DFT results

In2PSb (I-42d) / TASK / directionally averaged hole effective mass (harmonic mean): 0.128 m₀